Simulation summary

Q: What does r2SCAN give for F migration by the interstitial mechanism in BN in F-43m (zinc-blende, charge +1) (remark: r2SCAN's barrier changed by +0.38 eV from the smaller supercell to the larger, so it may not be converged in the cell's size)?
A: The migration barrier for 3D diffusion is 1.57 eV.